DFT results

1. ordered Hf₀.₅Zr₀.₅S₁.₅Se₀.₅ (space group P3m1, no. 156), Br at the S position (site 1 of 3), 1 in 12: PBE+D3(BJ) ΔE_sub 0.31 eV